DFT results

(Ca, Ti)-codoped w-Al₀.₆₇Sc₀.₃₃N with Ca on 2.08% and Ti on 2.08% of cation sites, cell relaxed to zero stress, single Al₃₀Sc₁₆TiCaN₄₈ SQS, lowest-energy polarization inversion path found with no imposed uniformity, 48 f.u.
functional: r2SCAN+rVV10
VTS per cation: 22.12 Å^3
transition-state c/a ratio: 1.247
theoretical band gap (at the transition state): 1.81 eV

polar orthorhombic (Pca21) HfO2 with Ti on 12.5% of the cation sites, (111) film at -2% biaxial strain, one quasi-random Hf28Ti4O64 cell, lowest unconstrained path found for polarization reversal in 32 formula units
functional: r2SCAN+rVV10
VTS per cation: 31.81 Å^3
theoretical band gap (at the transition state): 3.41 eV

polar Pca2₁ ZrO₂ containing Ga on 6.25% of cation sites together with compensating O-site vacancies on 1.56% of O sites, epitaxially strained to the (001) plane of the polar phase at -2% biaxial strain, in its own lowest-energy orientation, single Zr₃₀Ga₂O₆₃ SQS
functional: r2SCAN+rVV10
volume per cation site: 33.69 Å^3
average in-plane normal stress, (σ1 + σ2)/2, tension positive: -0.6 GPa

polar Pca2₁ HfO₂ containing Y on 6.25% of cation sites together with compensating O-site vacancies on 1.56% of O sites, (001)-oriented film at -1% biaxial strain, single Hf₃₀Y₂O₆₃ special quasirandom structure, lowest unconstrained polarization-switching path found for 32 formula units
functional: r2SCAN+rVV10
VTS per cation: 33.15 Å^3
theoretical band gap (at the transition state): 4.09 eV